Simulation summary

Q: What does B3LYP-D4/C-PCM with no outer waters give for the [Zr(OH)$_3$(H$_2$O)$_3$]⁺ cation in water (distorted octahedral singlet complex)?
A: The Zr–OH bond length is 1.984 angstrom and the zirconium–water bond length is 2.315 angstrom.